According to r2SCAN meta-GGA, the (110) surface of Sc3PtNi2 in P4/mmm (9.0 Å film) has a γ_surf of 1.34 J/m^2.

At the DFT (PBEsol) level, a (112̄0)-oriented Mo₃MnAl₂C₂ surface in P3m1 (thickness t = 7.4 Å) shows a γ_surf of 2.73 J/m^2.